[r2SCAN meta-GGA] Co8TaZrHf2 (R3m, rhombohedral): electronic density of states N(E_F) with SO coupling = 0.62 per eV per atom, cohesive energy E_c including the spin-orbit interaction = 5.38 eV/atom
[r2SCAN meta-GGA] Al4InPt3Sr2 (P-4m2, tetragonal): electronic density of states N(E_F) with SO coupling = 0.48 per eV per atom
[r2SCAN meta-GGA] Pt9CrV2 (P4/mmm, tetragonal): electronic density of states N(E_F) with SO coupling = 0.90 per eV per atom, cohesive energy E_c including the spin-orbit interaction = 5.38 eV/atom
[r2SCAN+rVV10] Bi5Fe2Hf4 (P2/m, monoclinic): electronic density of states N(E_F) with SO coupling = 0.53 per eV per atom